Calculated properties

According to PBEsol ΔSCF on HSE06 geometries, a Zr atom (bonded to 6 O at 1.94 to 2.64 Å; 2.1 Å from the defect's centre; 4.6 Å into the amorphous ZrO2 from the interface) at an O vacancy (charge +1; spin moment 1 μB; 5.7 Å into the amorphous ZrO2 from the interface) in a stack of amorphous ZrO2 on an amorphous Al2O3 substrate (remark: atoms' shifts narrowly missed their lab check; one small model of the interface; includes a move of the unpaired electrons, which photoemission may not show) has a final-state (screening) part of the Zr 3d shift (relative to the mean line inside the amorphous ZrO2 without the defect) of -0.28 eV.